Simulation summary

Calculations on CrWN2 (space group Amm2) with r²SCAN yield a Cr 3d orbital occupancy per atom of 4.6, an occupied Cr 3d band center relative to the Fermi level of -2.35 eV, a W 5d orbital occupancy per atom of 4.0, an occupied W 5d band center relative to the Fermi level of -4.67 eV, a N 2p orbital occupancy per atom of 4.2 and an occupied N 2p band center relative to the Fermi level of -5.52 eV.